Computed values

r2SCAN meta-GGA predicts that the Ni_Ru + O_i defect complex in Ru (P6₃/mmc) (cell with 96 lattice sites, defect–defect distance 3.11 Å, 2 bridging host atoms, O 4-fold coordinated to Ru) has a relaxation volume difference ΔΩ_rel (pair minus sum of isolated defects) of 0.1 Å3, a largest displacement among the host lattice atoms of 0.38 Å, a Ni Bader charge of 0.01 e, a minimum Ni-Ru distance of 2.61 Å, a Ni off-site displacement of 0.02 Å and an O Bader charge of -0.96 e.